## Hf<sub>0.72</sub>Si<sub>0.13</sub>Ti<sub>0.08</sub>Al<sub>0.07</sub>O<sub>1.96</sub> glass
r2SCAN meta-GGA results
remark: a learned potential made the glass
low-frequency dielectric constant: 16.3